Calculated properties

Compound	Symmetry	Functional	V/N [A^3/atom]
magnesium rhodium beryllium boride Mg$_{2}$Rh$_{5}$BeB$_{2}$	P4/mbm	DFT (r2SCAN)	12.0